Task: estimate the SevenNet-0 (machine-learned potential) result for GeSi2 (C2/m) (-3% biaxial strain in the (001) plane).
Answer: strain energy 17.95 meV atom⁻¹ and half-trace of the in-plane stress tensor (compression negative) -4.547 GPa